formula; system; method; intrinsic atomic orbital charge on Ce [e]; intrinsic atomic orbital charge on the L-serinate ligand [e]; mean intrinsic atomic orbital charge per water ligand [e]; intrinsic atomic orbital charge on the most positive H [e]; spin population on Ce
[Ce(C3H6NO3)(H2O)6]²⁺(aq); "capped square antiprismatic, doublet, ligand bound by 1 alcohol OH, 1 amine N and 1 carboxyl O, protonated at coordinated alcohol O; ligand, in any protonation state: L-serinate"; ωB97M-V/SMD//B3LYP-D4 with no outer waters; 1.43; -0.38; 0.16; 0.427; 1.01